Sn2ZrTiO6 (Fm-3m) was studied in PW91, where its electron effective mass equals 0.25 electron masses. Within LDA, trigonal SiSSe (P3m1) is found to have a hole mass (harmonic mean over directions) of 0.518 m_e, a shear modulus (Hill average) of 32.51 GPa, a Young's modulus (Hill average) of 79.00 GPa, an elastic constant C11 of 189.6 GPa and an elastic constant C12 of 42.08 GPa. orthorhombic AlCuLi2N2 (Pmn2_1) was studied in GGA-PBE, where its density of states within about 0.4 eV of the Fermi level equals 0.035 states/eV per atom. Within GGA-PBE, tetragonal Mn2CaSrO6 (P4/mmm) (remark: not the ground state; doubtful) is found to have a density of states within about 0.2 eV of the Fermi level of 0.224 states/eV per atom and a spin polarisation near the Fermi level of 95.53 %.